First-principles data

PBE0-D3(BJ)//ωB97X-D3(BJ) predicts that the gas-phase dissociative ionization e⁻ + nHexNH2 → CH3CH2CH2CH2CH2⁺ (rearranged) + CH2NH2 + 2 e⁻ (parent molecule: hexylamine) has a reaction threshold energy from thermochemistry at 0 K of 10.20 eV. r²SCAN-D4//ωB97X-D3(BJ) predicts that the gas-phase dissociative ionization e⁻ + SnEtCl2 → SnEtCl + Cl⁺ + 2 e⁻ (remark: not checked against measurements) has a reaction threshold energy from thermochemistry at 0 K of 15.87 eV. ωB97M-V//ωB97X-D3(BJ) gives the gas-phase dissociative ionization e⁻ + Ru(cod) → Ru + cod⁺ + 2 e⁻ (cod: 1,5-cyclooctadiene) (remark: not checked against measurements; an atom's spin-orbit lowering may be too small) a reaction threshold energy from thermochemistry at 0 K of 11.43 eV. ωB97M-V//ωB97X-D3(BJ) gives the gas-phase dissociative ionization e⁻ + CrCp → Cr⁺ + Cp + 2 e⁻ (remark: not checked against measurements) a reaction threshold energy from thermochemistry at 0 K of 9.27 eV. CCSD(T)//ωB97X-D3(BJ) predicts that dissociative electron ionisation of an isolated MgClBr molecule giving neutral MgBr, Cl⁺ and 2 outgoing electrons (remark: not checked against measurements) has a reaction threshold energy from thermochemistry at 0 K of 17.62 eV. PBE0-D3(BJ)//ωB97X-D3(BJ) predicts that the fragmentation of an isolated NbO₂(OH) molecule into NbO₂⁻ and OH upon electron attachment (remark: not checked against measurements) has a reaction threshold energy from thermochemistry at 0 K of 3.15 eV. PBE0-D3(BJ)//ωB97X-D3(BJ) predicts that ion-pair production in the gas phase (e + RuO₂F → RuOF⁺ + O⁻ + e) (remark: not checked against measurements) has a reaction threshold energy from thermochemistry at 0 K of 12.41 eV. ωB97M-V//ωB97X-D3(BJ) predicts that the gas-phase dissociative electron attachment e⁻ + i-Si4H10 → Si(SiH3)3⁻ + H (remark: not checked against measurements) has a reaction threshold energy from thermochemistry at 0 K of 1.05 eV. PBE0-D3(BJ)//ωB97X-D3(BJ) gives dissociative electron ionisation of an isolated TaF₄Cl molecule giving neutral TaF₄, Cl⁺ and 2 outgoing electrons (remark: not checked against measurements) a reaction threshold energy from thermochemistry at 0 K of 17.22 eV. B2GP-PLYP-D3(BJ)//ωB97X-D3(BJ) predicts that the electron-impact fragmentation of SeH(CF₃) gas into the anion SeH⁻ and the cation CF₃⁺ (remark: not checked against measurements) has a reaction threshold energy from thermochemistry at 0 K of 9.63 eV. B2GP-PLYP-D3(BJ)//ωB97X-D3(BJ) predicts that the gas-phase dissociative electron attachment e⁻ + NiCp(OH) → NiCp⁻ + OH (remark: not checked against measurements; a ground state's spin is unsure) has a reaction threshold energy from thermochemistry at 0 K of 2.78 eV. ωB97M-V//ωB97X-D3(BJ) predicts that the gas-phase dissociative ionization e⁻ + SiMe3(CH2tBu) → SiMe3⁺ + CH2tBu + 2 e⁻ (remark: not checked against measurements) has a reaction threshold energy from thermochemistry at 0 K of 9.91 eV. r²SCAN-D4//ωB97X-D3(BJ) predicts that the gas-phase ion-pair formation e⁻ + AcOMe → OAc⁻ + CH3⁺ + e⁻ (parent molecule: methyl acetate) (remark: not checked against measurements) has a reaction threshold energy from thermochemistry at 0 K of 10.48 eV. PBE0-D3(BJ)//ωB97X-D3(BJ) predicts that the gas-phase dissociative ionization e⁻ + n-C3F7OCH3 → CH3OCFCF2CF3 + F⁺ + 2 e⁻ (parent molecule: heptafluoropropyl methyl ether) has a reaction threshold energy from thermochemistry at 0 K of 22.40 eV. PBE0-D3(BJ)//ωB97X-D3(BJ) predicts that the gas-phase dissociative electron attachment e⁻ + AlMeF2 → AlMeF + F⁻ (remark: not checked against measurements) has a reaction threshold energy from thermochemistry at 0 K of 3.32 eV. PBE0-D3(BJ)//ωB97X-D3(BJ) predicts that the gas-phase ion-pair formation e⁻ + MeOH → OCH3⁺ (rearranged) + H⁻ + e⁻ (parent molecule: methanol) (remark: not checked against measurements) has a reaction threshold energy from thermochemistry at 0 K of 10.98 eV. PBE0-D3(BJ)//ωB97X-D3(BJ) predicts that the gas-phase dissociative ionization e⁻ + ZrCl2(OiPr) → ZrCl2 + OiPr⁺ (rearranged) + 2 e⁻ (remark: not checked against measurements) has a reaction threshold energy from thermochemistry at 0 K of 10.84 eV. r²SCAN-D4//ωB97X-D3(BJ) gives the gas-phase ion-pair formation e⁻ + SiMe2(OH) → SiMe2⁺ + OH⁻ + e⁻ (remark: not checked against measurements) a reaction threshold energy from thermochemistry at 0 K of 10.37 eV. ωB97M-V//ωB97X-D3(BJ) gives the gas-phase dissociative electron attachment e⁻ + AsO2H → As(O)H⁻ + O (remark: not checked against measurements) a reaction threshold energy from thermochemistry at 0 K of 2.14 eV. PBE0-D3(BJ)//ωB97X-D3(BJ) predicts that the gas-phase ion-pair formation e⁻ + MoCpH → MoH⁺ + Cp⁻ + e⁻ (remark: not checked against measurements; a ground state's spin is unsure) has a reaction threshold energy from thermochemistry at 0 K of 8.92 eV. B2GP-PLYP-D3(BJ)//ωB97X-D3(BJ) predicts that the gas-phase ion-pair formation e⁻ + Mo(CO)3(PMe3) → Mo(CO)2(PMe3)⁻ + CO⁺ + e⁻ (remark: not checked against measurements) has a reaction threshold energy from thermochemistry at 0 K of 15.07 eV. r²SCAN-D4//ωB97X-D3(BJ) gives the gas-phase DEA reaction CHI + e⁻ → CI⁻ + H (remark: not checked against measurements; a ground state's spin is unsure) a reaction threshold energy from thermochemistry at 0 K of 1.42 eV. CCSD(T)//ωB97X-D3(BJ) gives the gas-phase dissociative ionization e⁻ + TaFCl → TaCl⁺ + F + 2 e⁻ (remark: not checked against measurements; a ground state's spin is unsure) a reaction threshold energy from thermochemistry at 0 K of 14.12 eV. B2GP-PLYP-D3(BJ)//ωB97X-D3(BJ) predicts that the gas-phase dissociative electron attachment e⁻ + Mo(acac) → Mo⁻ + acac (acac: acetylacetonato) (remark: not checked against measurements; a ground state's spin is unsure) has a reaction threshold energy from thermochemistry at 0 K of 2.73 eV. ωB97M-V//ωB97X-D3(BJ) gives F-atom loss on electron ionization of gaseous OsF₃ (products: OsF₂⁺ + F + 2 e⁻) (remark: not checked against measurements) a reaction threshold energy from thermochemistry at 0 K of 13.82 eV. ωB97M-V//ωB97X-D3(BJ) gives the gas-phase dissociative electron attachment e⁻ + SiF3(OMe) → SiF3 + OCH3⁻ (remark: not checked against measurements) a reaction threshold energy from thermochemistry at 0 K of 3.93 eV. CCSD(T)//ωB97X-D3(BJ) gives the gas-phase dissociative electron attachment e⁻ + GaMe(AsH3) → Ga(AsH3)⁻ + CH3 (remark: not checked against measurements) a reaction threshold energy from thermochemistry at 0 K of 2.22 eV. PBE0-D3(BJ)//ωB97X-D3(BJ) predicts that the gas-phase dissociative ionization e⁻ + CuCp(PH3) → CuCp + PH3⁺ + 2 e⁻ (remark: not checked against measurements) has a reaction threshold energy from thermochemistry at 0 K of 11.55 eV. B2GP-PLYP-D3(BJ)//ωB97X-D3(BJ) gives the gas-phase dissociative electron attachment e⁻ + SnMeCl3 → SnCl3 + CH3⁻ (remark: not checked against measurements) a reaction threshold energy from thermochemistry at 0 K of 2.90 eV. ωB97M-V//ωB97X-D3(BJ) gives the gas-phase dissociative electron attachment e⁻ + GeMe2(NMe2) → GeMe2⁻ + NMe2 (remark: not checked against measurements) a reaction threshold energy from thermochemistry at 0 K of 1.48 eV. PBE0-D3(BJ)//ωB97X-D3(BJ) predicts that the gas-phase dissociative ionization e⁻ + CBr3I → CBr2I⁺ + Br + 2 e⁻ has a reaction threshold energy from thermochemistry at 0 K of 9.84 eV. B2GP-PLYP-D3(BJ)//ωB97X-D3(BJ) gives the gas-phase dissociative ionization e⁻ + Ir(O)H → IrO + H⁺ + 2 e⁻ (remark: not checked against measurements; a ground state's spin is unsure) a reaction threshold energy from thermochemistry at 0 K of 16.58 eV.